First-principles data

We ran PBEsol on InGaAsSb (space group No. 160) (+3% biaxial strain in (10-10), no Poisson relaxation) and found that its ⟨d_NN⟩ is 2.652 angstrom, its shortest bond length from Ga to its first coordination sphere is 2.603 angstrom and its longest Ga–neighbour distance in the first coordination sphere is 2.714 angstrom.

We ran PBEsol on BaMn2As2 (space group No. 139) (+3% biaxial strain in (110), no Poisson relaxation) and found that its ⟨d_NN⟩ is 2.669 angstrom, its shortest bond length from As to its first coordination sphere is 2.479 angstrom and its longest As–neighbour distance in the first coordination sphere is 2.479 angstrom.